formula	symmetry	case	expt.	functional	remark	result
L12 Ni3Mn	Pm-3m, No. 221	Mo(Ni) center, sublattice concentration 1/24	-	DFT (r2SCAN)	doubtful	lattice constant a 3.565 Å; mean distance from the doped site to its 12 nearest neighbours 2.559 Å; change in volume per atom 1.415 %
Ca2Pd6Ga	C2/m	-	-	PET-MAD-S 1.6 (machine-learned potential)	-	lowest optical phonon at the zone centre (negative if imaginary) 68.74 cm⁻¹
α-NiMoO4	C2/m	W substituting for Mo (site 1 of 2), 1 in 4	undoped NiMoO4 (C2/m): band gap 2.2 eV	hybrid DFT (HSE06)	-	calculated widest gap near the Fermi level 4.252 eV; calculated gap between filled and empty levels 4.252 eV; net spin moment of the cell 8 μB; largest spin moment on one atom 1.747 μB
Ni4PtFe3	I4/mmm, No. 139	V(Fe)^{0} center (next to 4 Fe and 8 Ni), simulation box of 32 atoms	-	DFT (PBEsol)	-	density of states within about 0.4 eV of the Fermi level 0.821 states/eV per atom; spin polarisation near the Fermi level -52.09 %; net spin moment of the cell 43.09 μB; largest spin moment on one atom 2.924 μB
Tl2NaKO2	Cm, No. 8	-	-	DFT (r2SCAN)	-	volume 22.0 Å³/atom
L12 Fe3Pt	Pm-3m	Au substituting for Fe, 1 in 24	-	DFT (r2SCAN)	doubtful: the cells may differ in a second way, such as a distortion that only some of them made, so their differences needn't come from the stated change	density of states within about 0.4 eV of the Fermi level 0.756 states/eV per atom; spin polarisation near the Fermi level -72.19 %; net spin moment of the cell 72 μB; largest spin moment on one atom 3.214 μB
RuTiO4	P21/c, No. 14	-	-	DFT (PBEsol)	without LO-TO splitting	highest zone-center phonon frequency 726 cm-1
CuFe4Hf5(110)	P4/mmm, No. 123	8.7 Å thick layer	-	HISS	doubtful: it includes the strain energy of another functional's geometry	surface energy 1.47 J/m2